DFT results

Formula  Symmetry  System  Theory  Remark  Result
zinc-blende GaAs  F-43m  Sn on Ga's site next to a vacancy of As, charge +2, atom: As with 3 Ga at 2.44 to 2.48 Å and 1 Sn at 2.70 Å, 2.7 Å from the defect  HSE06 ΔSCF on r2SCAN geometries  such values missed their lab check; one k-point can split like atoms by about 0.3 eV  As 3d binding energy shift with respect to the pristine bulk 0.36 eV
Al2O3 on In0.5Ga0.5As(110)  -  As atom (bonded to 1 F at 1.89 Å, 1 Ga at 2.41 Å and 1 In at 2.65 Å; bonded to the added F; 0.7 Å into the In0.5Ga0.5As from the interface) at an As dangling bond (backed by two Ga and one In) with added F (charge 0; 0.9 Å into the In0.5Ga0.5As from the interface) in a stack  HSE06 ΔSCF  atoms' shifts narrowly missed their lab check; one small model of the interface; the alloy is an ordered stand-in  As 3d binding energy minus its average over interior sites of the In₀.₅Ga₀.₅As without the defect 1.39 eV